DFT results

SrBeSbH in P3m1, No. 156, ε = +3% along [0001], all other strain components zero / HSE06 hybrid DFT / theoretical band gap: 1.92 eV
Cu<sub>3</sub>SbS<sub>4</sub> in I-42m, No. 121, lattice parameters set to Cu<sub>3</sub>SbSe<sub>4</sub> values / DFT-LDA / density of states within about 0.2 eV of the Fermi level: 0.497 states/eV per atom
Ir<sub>4</sub>Cu<sub>3</sub> in R3, No. 146 / HSE12 (remark: without LO-TO splitting) / highest zone-center phonon: 229 cm-1
Y<sub>2</sub>NiZnSi<sub>2</sub> in Pmm2, No. 25 / DFT (PBEsol) / density of states within about 0.2 eV of the Fermi level: 0.644 states/eV per atom / shear modulus (Hill average): 53.38 GPa / Young's modulus (Hill average): 135.8 GPa / Drude plasma energy (mean over directions): 3.726 eV / resistivity times mean free path, ρλ (mean over directions): 15.26 10⁻¹⁶ Ω m² / Poisson's ratio (Hill average): 0.272
TaCu<sub>3</sub> in Pm-3m, No. 221 / rVV10 / lowest optical phonon at the zone centre (negative if imaginary): 106.8 cm⁻¹
Ti<sub>3</sub>B<sub>4</sub> in Immm, No. 71 / r2SCAN meta-GGA / volume: 9.7 Å³/atom
potassium nitrite (KNO<sub>2</sub>) in Imm2, No. 44 / r2SCAN meta-GGA (remark: without LO-TO splitting) / highest zone-center phonon: 1355 cm-1
RbYRuH<sub>6</sub> in F-43m, No. 216 / DFT (PBEsol) / volume: 11.2 Å³/atom
NiCu<sub>5</sub>Sn<sub>2</sub> in Amm2, No. 38 / optB86b-vdW / density of states within about 0.2 eV of the Fermi level: 0.366 states/eV per atom
Pt<sub>3</sub>B in P6<sub>3</sub>22, No. 182 / SCAN / formation energy: -0.18 eV/atom
V3ZnC2 in P63/mmc / r2SCAN meta-GGA / density: 6.152 g/cm³ / mean distance to the nearest neighbour: 2.118 Å / lattice constant a: 2.930 Å / lattice constant c: 17.59 Å / mean distance from the Zn site to its 12 nearest neighbours: 2.831 Å
ThCdNAs in R-3m / TM / theoretical band gap: 0.47 eV
CsCdSb in P6<sub>3</sub>/mmc, No. 194 / MACE-MPA-0+D3(BJ) (machine-learned potential) / lowest optical phonon at the zone centre (negative if imaginary): 28.68 cm⁻¹
Ta<sub>6</sub>CN<sub>5</sub> in P-31m, No. 162 / vdW-DF-cx (remark: doubtful: it includes the strain energy of another functional's geometry) / formation energy: -1.37 eV/atom
AuIn<sub>2</sub>Sn in I-4m2, No. 119 / PET-OMat-S (machine-learned potential) / volume: 24.4 Å³/atom
NbAl in Cmmm, No. 65 / DFT (PBEsol) / transverse speed of sound in a polycrystal: 3.503 km/s / elastic Debye temperature: 458.2 K
GaAsO4 in C2221 / DFT (PBEsol) / bulk modulus: 16 GPa
Rb<sub>2</sub>MgO<sub>2</sub> in Ibam, No. 72 / HSE06 hybrid DFT / theoretical band gap: 3.91 eV
WRuAl2 in Ama2 / r2SCAN meta-GGA / density: 9.674 g/cm³ / mean distance to the nearest neighbour: 2.584 Å / lattice constant a: 4.549 Å / lattice constant b: 9.392 Å / lattice constant c: 5.446 Å / mean distance from the Al site to its 12 nearest neighbours: 2.738 Å
Ag5Sn in P-62m, +2% biaxial strain in the (0001) plane, other dimensions held / r2SCAN meta-GGA / density of states within about 0.2 eV of the Fermi level: 0.325 states/eV per atom / mean in-plane stress, positive in tension: 3.777 GPa
HgGa4Bi4Te in R3m, on the lattice of HgGa4Sb4Te / r2SCAN meta-GGA / lowest optical phonon at the zone centre (negative if imaginary): 13.85 cm⁻¹
BaSrPtI in P21/m / r2SCAN meta-GGA / lattice constant a: 6.513 Å / lattice constant b: 4.632 Å / lattice constant c: 9.518 Å / density: 6.412 g/cm³ / mean distance to the nearest neighbour: 3.209 Å / β of the conventional cell: 99.43 °
Al<sub>5</sub>PSb<sub>4</sub> in R3m, No. 160 / DFT-LDA / formation energy: -0.24 eV/atom
Sc<sub>3</sub>ZnGa<sub>3</sub>Ge<sub>2</sub> in P-62m, No. 189 / r2SCAN meta-GGA / formation energy: -0.59 eV/atom